DFT results

With PBEsol, we obtain for the band of the N-H stretch of weakly hydrogen-bonded NH2 bonded to Hf and Si (one mode per cell) at the reacting site after the step N-H* + HfCl4 → N-HfCl3* + HCl on α-cristobalite SiO2(101) at a coverage of 4.9 NH2 nm⁻² (1.6 nm² cell) (remark: one of several forms of this termination; the product may have lower forms) a mean internuclear distance r of the bonds taking part in the stretch of 1.036 Å.